Calculated properties

DFT (PBEsol) predicts that Ta2NbCN2 in P-6m2 has a density of 12.63 g/cm^3, a mean distance to the closest neighbouring atom of 2.216 Å, a cell parameter a of 2.962 Å, a c of 8.563 Å and a ⟨dNN⟩ (Nb site, 6-fold coordination) of 2.213 Å.

DFT (PBEsol) predicts that Fe3CoMn2 in P3m1 has a density of 9.334 g/cm^3, a mean distance to the closest neighbouring atom of 2.374 Å, a cell parameter a of 2.435 Å, a c of 11.65 Å and a ⟨dNN⟩ (Mn site, 12-fold coordination) of 2.426 Å.

rVV10 gives PbSb2S2Te2 in R-3m a density of 6.090 g/cm^3, a mean distance to the closest neighbouring atom of 3.002 Å, a cell parameter a of 4.248 Å, a c of 40.30 Å and a ⟨dNN⟩ (Sb site, 6-fold coordination) of 3.006 Å.

DFT (PBEsol) gives ZnMnTe2 in Pmmm a density of 6.946 g/cm^3, a mean distance to the closest neighbouring atom of 2.812 Å, a cell parameter a of 3.967 Å, a b-axis length of 3.987 Å, a c of 5.676 Å and a ⟨dNN⟩ (Zn site, 6-fold coordination) of 2.821 Å.

DFT (PBEsol) predicts that CdZn3Te4 in Pm has a density of 5.810 g/cm^3, a mean distance to the closest neighbouring atom of 2.642 Å, a cell parameter a of 7.154 Å, a b-axis length of 4.339 Å, a c of 7.540 Å and an angle between the a and c axes of the conventional cell of 90.03 degrees.

DFT (PBEsol) predicts that HfSi3O8 in C2/m has a density of 6.075 g/cm^3, a mean distance to the closest neighbouring atom of 1.809 Å, a cell parameter a of 8.568 Å, a b-axis length of 5.731 Å, a c of 4.353 Å and an angle between the a and c axes of the conventional cell of 92.28 degrees.

DFT (PBEsol) gives SrTi2SnO6 in P4/mmm a density of 5.573 g/cm^3, a mean distance to the closest neighbouring atom of 2.110 Å, a cell parameter a of 5.512 Å, a c of 3.904 Å and a ⟨dNN⟩ (Sr site, 12-fold coordination) of 2.750 Å.

DFT (PBEsol) predicts that Ge2ZrNbO6 in Pmm2 has a density of 5.263 g/cm^3, a mean distance to the closest neighbouring atom of 1.989 Å, a cell parameter a of 3.969 Å, a b-axis length of 7.979 Å, a c of 4.238 Å and a ⟨dNN⟩ (Nb site, 5-fold coordination) of 1.980 Å.